DFT results

orthorhombic CoSbTe (Pmn21, orthorhombic) / r²SCAN / volume: 20.9 Å³ per atom
rhombohedral CsTiTe2 (R-3m, rhombohedral) / r2SCAN+rVV10 / volume: 32.9 Å³ per atom
Ga2MoO6 (P42/mnm), (110) surface / r²SCAN / ionization potential: 7.65 eV
Mn3Fe3SiBP (P-6), (10-10) surface / r²SCAN / surface energy: 2.06 J/m²
monoclinic Ca3N2 (C2/m, monoclinic) / r²SCAN / formation energy: -0.89 eV per atom [experiment: Ca3N2 (Ia-3): formation enthalpy -431 kJ/mol (single crystal, 298 K)]
rhombohedral LuScN2 (R-3m, rhombohedral) / r²SCAN / formation energy: -2.08 eV per atom
monoclinic BaSr11Fe8O24 (Cm, monoclinic), (1 1 0) surface / r2SCAN+U / surface energy: 0.91 J/m²
rhombohedral Ta2SiC3 (R3m, rhombohedral) / r²SCAN / bulk modulus: 269 GPa
LuNi (Pm-3m), elements: metals / r²SCAN / energy of the cheapest swap of two unlike atoms: 2.73 eV
orthorhombic MgIn2Al6As8Te (Cmc21, orthorhombic) / r²SCAN / formation energy: -0.59 eV per atom
monoclinic BiInSn6Te8 (Pm, monoclinic) / r²SCAN / volume: 32.9 Å³ per atom
MgCd4Te5 (I-4m2) / r2SCAN+rVV10 / density: 5.37 g/cm³ / energy above competing phases: 1 meV/atom / cohesive energy: 2.58 eV/atom